Simulation summary

| crystal | case | functional | remark | Ga 1s XPS binding energy shift (initial-state approximation) referenced to the mean of all Ga sites in the defect-free film [eV] | Ga 1s binding energy shift in the initial-state approximation, relative to the same atom without the defect [eV] |
|---|---|---|---|---|---|
| InGaZnO$_{4}$ (amorphous, low density, 5.53 g/cm³) | Ga atom (bonded to 4 O; 3.41 Å from the defect) at interstitial H (charge +1; as a hydroxyl; nearest metals Zn at 2.5 Å, Ga at 2.7 Å, In at 2.8 Å, Zn at 2.9 Å and Zn at 3.0 Å) | r2SCAN meta-GGA | not checked against measurements; a learned potential made the glass; without the cell's charged background, about 0.2 eV higher per unit of positive charge; with the core hole its sign may differ | 0.32 | 0.10 |
| Ga$_{2}$O$_{3}$ in the amorphous state | Ga atom (bonded to 4 O; 3.50 Å from the defect) at interstitial H (charge +1; as a hydroxyl; nearest metals Ga at 2.4 Å, Ga at 2.4 Å, Ga at 2.7 Å, Ga at 2.7 Å and Ga at 2.7 Å) | r2SCAN meta-GGA | not checked against measurements; a learned potential made the glass; without the cell's charged background, about 0.2 eV higher per unit of positive charge; with the core hole its sign may differ | 0.29 | 0.01 |
| amorphous phase of In-Ga-Zn-O with 2:1:1 cation stoichiometry | Ga atom (bonded to 5 O; to 4 O without the defect; 3.90 Å from the defect) at an O vacancy (charge 0; the missing O was bonded to 2 In and 1 Ga; nearest metals Ga at 1.6 Å, In at 1.7 Å, In at 2.2 Å, Zn at 3.8 Å and In at 3.9 Å) | r2SCAN meta-GGA | not checked against measurements; a learned potential made the glass; with the core hole its sign may differ | -0.07 | 0.04 |
| amorphous phase of In-Ga-Zn-O with 1:3:2 cation stoichiometry | Ga atom (bonded to 4 O; 3.24 Å from the defect) at interstitial H (charge +1; as a hydroxyl; nearest metals Ga at 2.3 Å, Zn at 2.4 Å, Zn at 2.7 Å, Zn at 2.7 Å and Ga at 3.2 Å) | r2SCAN meta-GGA | not checked against measurements; a learned potential made the glass; without the cell's charged background, about 0.2 eV higher per unit of positive charge; with the core hole its sign may differ | 0.50 | 0.06 |